Calculated properties

r²SCAN+U gives V6O7F5 (P1) a hole mass (at 24° from [01−1]) of 3.5 m_e, a hole mass (at 15° from [110]) of 5.9 m_e and a hole mass (at 14° from [1−1−1]) of 8.7 m_e. r²SCAN+rVV10 gives AgSe2O5 (C2/c) a hole mass (at 12° from c) of 0.89 m_e, a hole mass (at 12° from the normal to the bc plane) of 3.0 m_e and a hole mass (along b) of 4.2 m_e. r²SCAN+rVV10 gives orthorhombic CsRa<sub>2</sub>I<sub>5</sub> (Immm, No. 71) a hole mass (along a) of 7.2 m_e, a hole mass (along b) of 11 m_e and a hole mass (along c) of 24 m_e. r²SCAN+rVV10 predicts that BaTe3S6 (Cmc21) has a hole mass (along a) of 0.28 m_e, a hole mass (along c) of 0.62 m_e and a hole mass (along b) of 4.1 m_e. r2SCAN gives trigonal RbCr(SeO<sub>4</sub>)<sub>2</sub> (P-3, No. 147) a hole mass (in the ab plane) of 14 m_e. r2SCAN predicts that BaYF5 (P21/m) has a hole mass (along b) of 1.6 m_e and a hole mass (along [10−1]) of 5.8 m_e. r2SCAN gives RbY(SO4)2 (P-3) a hole mass (in the ab plane) of 8.1 m_e and a hole mass (along c) of 20 m_e. r²SCAN+rVV10 predicts that orthorhombic PbVO<sub>3</sub>Cl (Pnma, No. 62) has a hole mass (along c) of 2.3 m_e, a hole mass (along a) of 3.3 m_e and a hole mass (along b) of 3.5 m_e. r²SCAN+rVV10 predicts that triclinic C<sub>22</sub>H<sub>8</sub>F<sub>8</sub>I<sub>4</sub> (P-1, No. 2) has a hole mass (at 7° from a) of 2.2 m_e and a hole mass (at 10° from [01−1]) of 7.7 m_e. r2SCAN gives rhombohedral BaCa<sub>2</sub>(AsO<sub>4</sub>)<sub>2</sub> (R-3, No. 148) a hole mass (in the ab plane) of 13 m_e and a hole mass (along c) of 4.3 m_e. r2SCAN gives orthorhombic NaGeSbO<sub>5</sub> (Pna2<sub>1</sub>, No. 33) a hole mass (along c) of 4.1 m_e and a hole mass (along b) of 49 m_e. r2SCAN predicts that rhombohedral Li<sub>4</sub>Sc<sub>3</sub>InS<sub>8</sub> (R-3m, No. 166) has a hole mass (in the ab plane) of 0.83 m_e and a hole mass (along c) of 1.2 m_e.